DFT results

* PtRuNi2Si2 (P4mm): DFT-PBEsol mean atomic volume 12.2 Å3/atom
* ZnN6 (P21/c), -0.75% uniaxial strain along [010]: r²SCAN+D3(BJ)-ATM (remark: doubtful: the cell isn't fully relaxed) strain energy per atom 0.069 meV/atom, uniaxial stress σ (positive in tension) -0.203 GPa
* Mg2SiO4 (magnesium orthosilicate) (Cmc2_1), biaxially strained by +2.4% in the (001) plane: DFT-r2SCAN calculated minimum vertical band gap 5.327 eV [experiment: unstrained Mg2SiO4 (forsterite, Pnma): band gap 7.8 eV]
* Mg3Ti4Al (P4/mmm): DFT-PBEsol bulk elastic modulus 83 GPa
* ZnAl3 (P-6m2): DFT-PBEsol C13 52.81 GPa, C33 126.8 GPa, C44 10.25 GPa, Drude plasma energy ħω_p averaged over directions 10.73 eV, unscreened plasma energy in the basal plane 10.73 eV, c-axis Drude plasma frequency 10.74 eV
* GaSeCl (P2_1/m): SevenNet-0+D3(BJ) (machine-learned potential) (remark: doubtful: it relaxed to a cell whose proportions differ from the given one's by over 8%; without LO-TO splitting) highest-frequency Γ mode without LO–TO splitting 405 cm^-1
* Ga4AlAs5 (I-4m2): DFT-r2SCAN hole eff. mass (directional harmonic avg.) 0.151 m_e
* AlInO2 (I4mm), uniaxial [110] strain of -2%: DD-r²SCANH calculated minimum vertical band gap 4.613 eV
* FeVF6 (Fm-3m), at the lattice parameters of FeNbF6: DFT-PBEsol (remark: doubtful: the cells may be in different spin or electronic states, so their differences needn't come from the stated change) mean density of states in a window of roughly ±0.2 eV centred on EF 1.812 states/eV per atom, spin polarization around the Fermi energy 13.62 %
* CaZnGa2Al (I-4m2), biaxially strained by +3% in the (001) plane: DFT-r2SCAN mean density of states in a window of roughly ±0.2 eV centred on EF 0.233 states/eV per atom, mean in-plane stress σ∥ (positive = tensile) 3.758 GPa
* LiNbO3-type zinc metagermanate: DFT-r2SCAN lowest zone-centre optic mode frequency (negative when imaginary) 125.8 cm^-1, mean high-frequency relative permittivity 4.293, static refractive index n(0) averaged over directions 2.072, ne − no -0.025
* KAgTiF6 (P312), on the lattice of KAgZrF6: DFT-HSE06 calculated VBM–CBM gap 4.81 eV
* HfCu3Se2S2 (Cmm2): DFT-r2SCAN density 5.555 g/cm³, average nearest-neighbor distance 2.401 Å, a-axis lattice constant 7.921 Å, b lattice parameter 7.943 Å, c lattice constant 5.618 Å, average distance from S to its 4 nearest neighbors 2.367 Å
* 2H-aluminum nitride: PET-OMAD-S (machine-learned potential) bulk elastic modulus 193 GPa [experiment: bulk modulus 210 GPa (wurtzite, derived from measured elastic constants)]
* Ag2YInI6 (R3): DFT-PBEsol Debye temperature from elastic constants 106.5 K
* Al3As2Sb (I-4m2), biaxially strained by -4.5% in the (001) plane: DFT-PBEsol strain energy per atom 33.79 meV/atom, mean in-plane stress σ∥ (positive = tensile) -5.084 GPa
* Nb3V3C5N (P4/mmm): DFT-PBEsol mean density of states in a window of roughly ±0.4 eV centred on EF 0.555 states/eV per atom
* Pt2Ag2Zn (I4/mmm): DFT-r2SCAN formation energy per atom -0.28 eV/atom
* SnPtSe4 (P2/m): MGGAC mean density of states in a window of roughly ±0.2 eV centred on EF 0.237 states/eV per atom
* ZnGa2STe3 (P1): PBEsol+D3(BJ) hole eff. mass (directional harmonic avg.) 0.231 m_e
* TaNbPd3 (Cmcm): HSE12s mean density of states in a window of roughly ±0.2 eV centred on EF 0.482 states/eV per atom
* BaSrCrTaO6 (F-43m), at 2 GPa: DFT-r2SCAN (remark: not the ground state) lowest zone-centre optic mode frequency (negative when imaginary) 87.20 cm^-1
* Sc2NiAl (P4/mmm): DFT-PBEsol C13 81.09 GPa, C33 105.0 GPa, C44 64.28 GPa, Drude plasma energy ħω_p averaged over directions 3.553 eV, unscreened plasma energy in the basal plane 4.029 eV, c-axis Drude plasma frequency 2.324 eV
* GaBNP (Pmc2_1): DFT-r2SCAN maximum first-shell B–neighbour separation r_max 1.674 Å
* Mn3Co (Pm-3m): DFT-r2SCAN (remark: doubtful) bulk elastic modulus 308 GPa
* Rh2CuAl (Fm-3m): SCAN mean density of states in a window of roughly ±0.2 eV centred on EF 0.895 states/eV per atom, mean carrier speed at the Fermi energy 3.855 10⁵ m/s
* FrRbSe2S2 (C2/m): DFT-PBEsol mean atomic volume 31.4 Å3/atom
* wurtzite MgSe (P63mc), +3.6% biaxial strain in the (11-20) plane: PET-OMat-S (machine-learned potential) strain energy per atom 15.10 meV/atom, mean in-plane stress σ∥ (positive = tensile) 2.506 GPa
* LiLu2NbO6 (R3): MACE-MPA-0 (machine-learned potential) (remark: without LO-TO splitting) highest-frequency Γ mode without LO–TO splitting 700 cm^-1
* MgHg4Se5 (I-4): MACE-MPA-0 (machine-learned potential) lowest zone-centre optic mode frequency (negative when imaginary) 19.72 cm^-1
* Sr4SeTe3 (Cmmm): DFT-r2SCAN mean atomic volume 36.0 Å3/atom
* AuInTe4 (C2/m), biaxially strained by +3% in the (001) plane: DFT-PBEsol lowest zone-centre optic mode frequency (negative when imaginary) -45.95 cm^-1